First-principles data

Calculations on bismuth gallium oxide (Bi₃GaO₆) [P2₁/c, No. 14] with HISS+SOC yield a calculated smallest direct gap of 3.196 eV.
Calculations on strontium zinc gallium germanide (Sr₂ZnGa₄Ge₃) [P-4m2, No. 115] with SOGGA yield an average DOS within approximately ±0.4 eV of the Fermi level of 0.309 states/eV per atom.